First-principles data

formula & symmetry & system & method & calculated smallest direct gap [eV] \\
\hline
YAsO3 & R3m & - & PBEsol & 4.403 \\
sodium mercury selenide Na2HgSe2 & I4/mmm, No. 139 & -0.8% equibiaxial strain in (001) & PBEsol & 1.355 \\